DFT results

crystal; symmetry; case; theory; remark; result
Sn2Cd3Se2Te3; C2/m; -; PET-OMAD-S (machine-learned potential); without LO-TO splitting; highest Γ-point phonon frequency 133 cm⁻¹
TiSe2; P6_3/mmc, No. 194; -; LDA; doubtful: it includes the strain energy of another functional's geometry; ΔE relative to R-3m 120.6 meV/atom
TiRh4Zn2Ge; P4/mmm; +2% biaxial strain in the (001) plane, other dimensions held; HSE06; -; calculated bandgap 0.00 eV
MoPt2Se5Te; Cm, No. 8; uniaxial strain ε = +1.5% along [010]; rev-vdW-DF2; -; calculated bandgap 0.00 eV